DFT results

When the reaction O-H* + SiH2Cl2 → O-SiH2Cl* + HCl (first ligand exchange) on hydroxylated monoclinic ZrO$_{2}$($\bar{1}$11) surface with a bridging OH density of 4.5 nm⁻² (A = 1.33 nm² per surface cell) is calculated with r2SCAN+rVV10, the ZPE(adsorbed state before reaction) − ZPE(separated reactants) is 0.07 eV and the zero-point vibrational contribution to the energy of reaction, from isolated reactants to isolated products is -0.10 eV.